phonons alone in r2SCAN, at 300 K run on YCu4Si2 (Cmmm) finished: mean free path of electrons at 300 K in r2SCAN, with any correction for spin-orbit coupling = 13.9 nm, phonon-limited resistivity at 300 K in r2SCAN, with any correction for spin-orbit coupling = 8.73 μΩ cm
r2SCAN meta-GGA run on Bi2S6Ta3 (P63/mcm, no. 193) finished: root-mean-square Fermi velocity = 4.28 10⁵ m/s, plasma frequency along a = 2.54 eV, plasma frequency along b = 2.54 eV, plasma frequency along c = 2.35 eV
r2SCAN meta-GGA run on As3Ca2Pd4(114) slab (I-4m2, no. 119) finished: work function = 4.2 eV
strained cells' stresses (r2SCAN) run on BaGe3O9Sn (P-6c2, no. 188) finished: longitudinal modulus, as AMSET was given it = 159 GPa